Simulation summary

compound, space group, functional, volume per atom [A^3/atom]
Ni-Au-Ag-Pb compound Ni2AuAgPb4, No. 10, BEEF-vdW, 23.8
Sr2TeBr2, No. 166, r2SCAN+D3(BJ), 37.0